Simulation summary

r²SCAN+rVV10 gives a gain peak (mostly the antisymmetric deformation of CH3 bonded to Si; the 3rd highest in wavenumber of 3 such) in the infrared difference spectrum (after less before, reacting groups only, field normal to the surface, 20 cm-1 line width) of the step SiMe3Cl → SiMe3* + Cl* on pristine (0001) facet of alpha-Al2O3 (1.4 nm² cell) (remark: such values missed their lab check in r2SCAN+rVV10; other bonds also changed, which the equation doesn't show; the product may have lower forms) a vibrational frequency in the harmonic approximation of 1425 cm⁻¹.
r²SCAN+rVV10 predicts that a gain peak (mostly the Si-O stretch of OH bonded to Si) in the infrared difference spectrum (after less before, reacting groups only, field normal to the surface, 20 cm-1 line width) of the step O-H* + SiH3(NiPr2) → O-SiH3* + HNiPr2 on a-SiO2 with 4.1 surface OH sites per nm² (1.5 nm² cell) (remark: such values missed their lab check in r2SCAN+rVV10; one small patch, and a learned potential made the glass; the product may have lower forms) has a vibrational frequency in the harmonic approximation of 1052 cm⁻¹.
r²SCAN+rVV10 gives a gain peak (mostly the O-H stretch of hydrogen-bonded OH bonded to Si) in the infrared difference spectrum (after less before, reacting groups only, field normal to the surface, 20 cm-1 line width) of the step O-H* + MoO2Cl2 → O-MoO2Cl* + HCl on silicon (111) surface terminated with one OH group per outermost atom (1.2 nm² cell) (remark: an idealized termination; the product may have lower forms) a vibrational frequency in the harmonic approximation of 3597 cm⁻¹.
r²SCAN+rVV10 predicts that the band of the antisymmetric P-H stretch of PH2 bonded to Ge (one mode per cell) at the reacting site after the step PH3(g) → PH2* + H* (at the two atoms of one dimer (bare Ge and bare Ge)) on clean Ge(001)-(2×1) surface (2.6 nm² cell) (remark: the product may have lower forms) has a vibrational frequency in the harmonic approximation of 2361 cm⁻¹, an anharmonic vibrational frequency in the Morse approximation of 2269 cm⁻¹ and an ω_harm (D in place of H) of 1697 cm⁻¹.
r²SCAN+rVV10 predicts that the band of the rock of CH3 bonded to N (the 3rd highest in wavenumber of 4 such; one mode per cell) at the reacting site after the step SiMe3(NMe2) → SiMe3* + NMe2* on bare (110)-oriented Mo (1.1 nm² cell) (remark: such values missed their lab check in r2SCAN+rVV10; the product may have lower forms) has a vibrational frequency in the harmonic approximation of 1075 cm⁻¹ and an ω_harm (D in place of H) of 828 cm⁻¹.
rev-vdW-DF2 gives the band of the bend of NH bonded to two Si (the highest in wavenumber of 3 such; one mode per cell) at the reacting site after the step N-H* + HfI4 → N-HfI3* + HI on β-Si3N4(0001) with 6.0 NH2/nm² and 6.0 NH/nm² (1.5 nm² cell) (remark: such values missed their lab check in r2SCAN+rVV10; the product may have lower forms) a vibrational frequency in the harmonic approximation of 1245 cm⁻¹.
rev-vdW-DF2 predicts that the band of the O-H stretch of hydrogen-bonded OH bonded to Al and In (one mode per cell) at the reacting site after the step O-AlCl2* + H2O → O-AlCl(OH)* + HCl (earlier: AlCl3 monomer binds at O-H and loses Cl as HCl) on a-InGaZnO4 with 6.9 surface OH sites per nm² (1.2 nm² cell) (remark: such values missed their lab check in r2SCAN+rVV10; one small patch, and a learned potential made the glass; the product may have lower forms) has a vibrational frequency in the harmonic approximation of 3158 cm⁻¹.
rev-vdW-DF2 gives the band of the bend of OH bonded to Al and Hf (mixed with the Al-C stretch of CH3 bonded to Al and Hf; the lower in wavenumber of 2 such; one mode per cell) at the reacting site after the step O-H* + AlMe3 → O-AlMe2* + CH4 on hydroxylated monoclinic HfO2(-111), with 2.3 terminal OH and 2.3 bridging OH per nm² (1.3 nm² cell) (remark: such values missed their lab check in r2SCAN+rVV10; the product may have lower forms) a vibrational frequency in the harmonic approximation of 539 cm⁻¹.
r²SCAN+rVV10 predicts that the band of the bend of OH bonded to Al and Hf (the higher in wavenumber of 2 such; one mode per cell) at the reacting site after the step O-H* + HfCl4 → O-HfCl3* + HCl on AlN(10-10), with one OH on each top Al and one H on each top N (0.9 nm² cell) (remark: the product may have lower forms) has a vibrational frequency in the harmonic approximation of 1064 cm⁻¹ and an ω_harm (D in place of H) of 800 cm⁻¹.
DFT-PBEsol predicts that the band of the symmetric C-H stretch of CH2 bonded to C and three Ru (one mode per cell) at the reacting site before the step ZnEt* → Zn* + Et* (earlier: ZnEt2 dissociates at its bond to Et) on bare (0001)-oriented Ru (1.0 nm² cell) (remark: such values missed their lab check in r2SCAN+rVV10) has a vibrational frequency in the harmonic approximation of 2149 cm⁻¹.